Simulation summary

gas-phase reaction SiCl3(dmp) → SiCl3 + dmp, dmp: 3-dimethylaminopropyl by PBE0-D3(BJ) (remark: not checked against measurements) → bond dissociation enthalpy at 298 K 369.4 kJ/mol, entropy change of the reaction at 298 K and 1 bar 214 J/(mol K)
isolated system of one neutral silicon atom and one neutral technetium atom, lowest electronic state found, positive if the Tc end is positive by scalar-relativistic r²SCAN → μ(R = 0.2 Å) 0.81 D, μ(R = 0.25 Å) -0.11 D, μ(R = 0.3 Å) -0.89 D, μ(R = 0.35 Å) -1.56 D, μ(R = 0.4 Å) -1.22 D, μ(R = 0.45 Å) 0.64 D
otherwise Cl-passivated Ge(001)-2×1 surface, reaction BH3(g) → BH2* + H* (dissociative adsorption) at the two atoms of one dimer (bare Ge and bare Ge), 2.56 nm² cell by HSE06-D3(BJ)//r²SCAN+rVV10 with a ωB97M-V cluster correction (remark: r2SCAN+rVV10 missed its lab check on barriers; other bonds change too) → reverse barrier 0.24 eV
surface-fluorinated monoclinic HfO2(-111) (F coverage: 18.3 atoms/nm²), ligand transfer F* + BBr3 → Br* + BFBr2, which hands Br to a top Hf atom (originally bonded to 5 F and 3 O), 1.31 nm² cell by r²SCAN+rVV10 (remark: not checked against measurements; the starting site has a lower form; the surface is metastable, as it has a lower form) → binding energy of the reactant on the surface before reaction (negative if bound) -0.46 eV, ΔE_r between separated reactants and separated products, surface in its lowest-lying structure found -0.22 eV
gas-phase reaction Al(N(CH3)2)2(Me-amd) → Al(CH3NC(CH2)NCH3)(N(CH3)2) + HN(CH3)2, Me-amd: N,N'-dimethylacetamidinate by r²SCAN-D4//PBE0-D3(BJ) (remark: not checked against measurements) → ΔH_rxn at 298 K 227.7 kJ/mol
an extra O atom in amorphous MoN, in one cell, at the most stable site, with nearby atoms Mo 1.96, Mo 2.01, Mo 2.31 Å away, without zero-point energy by PBEsol on rescaled r²SCAN geometries (remark: not checked against measurements; a most stable site has a host atom moved to another place, and a lower one may have been missed; a learned potential made the glass) → solution energy E_s per dissolved atom at the energetically preferred site, from O2 gas (spin S = 1) -3.45 eV
isolated system of one neutral krypton atom and one neutral hafnium atom, lowest electronic state found, the interaction energy over the bare nuclei's repulsion by scalar-relativistic r²SCAN (remark: not checked against measurements; lacks spin-orbit coupling, which matters here) → screening function at r = 3 Å 1.6e-05, screening function at r = 3.25 Å 9.53e-06, screening function at r = 3.5 Å 6.4e-06
reaction Sc(Me-amd)(Cp)* → Sc(Me-amd)* + (Cp)* on Al/Sc-terminated Al3Sc(111), Me-amd: N,N'-dimethylacetamidinate by RPBE//rev-vdW-DF2 (remark: DFT didn't follow the whole path) → transition-state energy relative to the adsorbed reactant 1.27 eV
single Pd adatom on 1 ML pseudomorphic Pd/Ru(0001) by transition-state theory on PBEsol with r²SCAN+rVV10's prefactor (remark: not checked against measurements; the added element's arrangement is assumed; only a scale, as the barrier is under 3 kT) → site-to-site jump frequency per path along the easiest direction at 100 °C 8.9e+10 s⁻¹, site-to-site jump frequency per path along the easiest direction at 250 °C 2e+11 s⁻¹, site-to-site jump frequency per path along the easiest direction at 400 °C 3.2e+11 s⁻¹
the gas-phase dissociative ionization e⁻ + SiF(OEt) → SiF⁺ + OEt + 2 e⁻ by ωB97M-V//ωB97X-D3(BJ) (remark: not checked against measurements; a structure keeps a stray imaginary mode) → thermodynamic threshold (T = 0 K) 12.13 eV
α-quartz silicon dioxide (P3221), Re replacing Si (Re_{Si}), net spin 2 μB at charge +1 and 1 μB at charge 0 by r²SCAN (remark: from an extrapolated curve; such barriers missed their lab check, and real ones can be far lower) → E_b,n (classical, CC diagram, q = +1 before capture) 0.76 eV
clean Si0.5Ge0.5(001)-(2×1), reaction SiH2Cl2(g) → SiHCl2* + H* (dissociative adsorption) at the two atoms of one dimer (bare Si and bare Si), 2.46 nm² cell by r²SCAN+rVV10 (remark: not checked against measurements; one random arrangement of the alloy) → pre-reaction adsorption energy, negative when bound -0.40 eV, reaction energy relative to the separated reactants -2.34 eV
wurtzite-type AlN with gadolinium substituted on 33.3% of the cation sites, stress-free, one quasi-random Al32Gd16N48 cell, single domain by DFT-LDA (remark: the same calculation in r2SCAN+rVV10 missed its lab check) → d33 piezoelectric coefficient 17.1 pm/V, d31 piezoelectric coefficient -7.8 pm/V, d15 piezoelectric coefficient -7.1 pm/V, effective thin-film piezoelectric constant d33,f, clamped in plane, along c 8.71 pm/V
baddeleyite (zirconium oxide), C–C defect pair (C_{O}–C_{O}), in its lowest form at each charge by DD-r²SCAN (remark: not checked against measurements) → defect relaxation volume for q = 0 9.4 Å3, strain derivative of the formation energy in charge state 0 under tensile biaxial strain in the (001) plane -52 meV/%, strain derivative of the defect formation energy under uniaxial tension along [100], charge state 0 8 meV/%
the reaction SiHF3* → SiHF2* + F* on Si-terminated C54-TiSi2(111) by harmonic transition-state theory on rev-vdW-DF2 (remark: this method missed its lab check on barriers; a lower path, on which other bonds change too, may exist) → log10 of the backward rate constant in site⁻¹ s⁻¹ at 300 °C and unit coverages 3.2, reactive sticking coefficient at 300 °C (log10) -11.4
cubic HgY (Pm-3m), r2SCAN structure by HSE06 + Boltzmann transport with a constant mean free path (remark: the same calculation in r2SCAN missed its lab check; the mean Hall coefficient's sign depends on the scattering that is assumed) → ordinary low-field Hall coefficient R_H at 295 K (negative for electrons) 1.06 ×10⁻¹⁰ m³/C
free-standing Hf0.5Zr0.5O2 slab (parent phase: monoclinic P21/c, orientation: (110), cation layers: 8), Hf and Zr in alternate planes, with 5 H2O taken up on each face per 38 Å² cell by r²SCAN+rVV10 (remark: not checked against measurements; some molecules are loosely bound and turn easily; sensitive to the arrangement of H; the k-mesh can miss a band edge) → electron affinity from the bulk band edge for the surface with the higher vacuum level 2.52 eV, E_vac − E_CBM(bulk) at the face with the lower vacuum level 2.28 eV
bare CoSi2(111), ending in a Si-Co-Si trilayer, surface Si atom (bonded to H, 3 Co and 3 Si, and to Si of the adsorbate; 0.1 Å below the adsorbate-free surface's top heavy atom) beside reacted SiHCl3 (split into Cl2Si (on Co and Si), H (on Si) and Cl (on Co and Si)), coverage 0.91 per nm² by PBEsol ΔSCF on r²SCAN+rVV10 geometries (remark: its lab check passed, but had no case like this; other products may be lower) → Si 2p3/2 BE (vs. E_F, one-point calibration to experiment) 99.60 eV, binding energy offset of the silicon 2p3/2 photoemission peak from the substrate's own peak 0.02 eV
diamond (carbon), Si substitutional (Si_{C}), neutral by r²SCAN + T-matrix and Boltzmann transport (remark: this method missed its lab check) → defect density threshold for 10% suppression of κ_ph at T = 300 K 2.6e+18 cm⁻³, defect density threshold for 50% suppression of κ_ph at T = 300 K 4.9e+19 cm⁻³
hydrogen-passivated Si(100)-2×1 surface with one hydrogen atom on each dimer atom, etch step (*Si)2(*SiH)SiH + HCl(g) → (*Si)2SiHCl + *SiH2 (HCl breaking the Si-Si dimer bond; doped with As; As in place of a subsurface Si, two bonds from the site), 1.18 nm² cell by r²SCAN+rVV10 → Si-Cl distance at the transition state (a bond that the reaction forms) 3.09 Å, Si-H distance at the transition state (a bond that the reaction forms) 1.76 Å, chlorine–hydrogen separation in the transition state for the bond that breaks 1.57 angstrom, TS bond distance of the Si–Si bond cleaved in the reaction 3.26 angstrom, lower bound on the magnitude of the TS imaginary frequency 545 cm⁻¹
amorphous phase of In-Ga-Zn-O with 1:1:2 cation stoichiometry, Ga atom (neighbours O at 1.84, 1.87 and 1.88 Å; H at 1.56 Å; nearest metal Zn at 2.94 Å; 1.56 Å from the defect) at interstitial H (charge -1; as H on metal; nearest metals Ga at 1.6 Å, Ga at 2.4 Å, In at 2.4 Å, Zn at 2.5 Å and Zn at 3.2 Å) by HSE06 ΔSCF on r²SCAN geometries (remark: not checked against measurements; a learned potential made the glass; usually not the lowest form at this charge; without the cell's charged background, about 0.2 eV higher per unit of positive charge) → core-electron binding energy shift ΔCEBE of Ga 2p from the Ga mean in the defect-free film -0.37 eV
the gas-phase dissociative ionization e⁻ + Si(CH2SiMe3)(OMe)3 → Si(OMe)3⁺ + CH2SiMe3 + 2 e⁻ by ωB97M-V//ωB97X-D3(BJ) (remark: not checked against measurements) → thermodynamic threshold (T = 0 K) 10.27 eV
InGaZnO4 in a low-density amorphous state at 5.53 g/cm³, O atom (bonded to 1 In and 2 Ga; 2.76 Å from the defect) (the lower in coupling of 2 such) at an O vacancy holding one H (charge +1; as H on metal; the missing O was bonded to 2 In, 1 Ga and 1 Zn; nearest metals Ga at 1.7 Å, Zn at 2.0 Å, In at 2.6 Å, In at 2.9 Å and Ga at 3.2 Å) by HSE06 on r²SCAN geometries (remark: such values missed their lab check; a learned potential made the glass) → electric quadrupole coupling constant C_Q of the O-17 nucleus 5.88 MHz
bare Co(0001) versus amorphous HfO2 with 6.7 OH per nm², initial uptake of MoO2Cl2 after the inhibitor acetylacetone (enol) (100 Pa; a layer with a one-molecule gap in each cell wherever it stays), precursor at 10 Pa by transition-state theory on optB88-vdW//r²SCAN+rVV10 (no better than guessing on published processes) (remark: r2SCAN+rVV10 missed its lab check on sticking probabilities; first steps on ideal surfaces, not a film's selectivity; one patch of a glass that a learned potential made; this approach missed its lab check on selectivity; uptake on Co(0001) may be too high; uptake on HfO2 is rough) → log10 of the ratio of the uptake rate on Co(0001) to that on HfO2 at 250 °C 0.0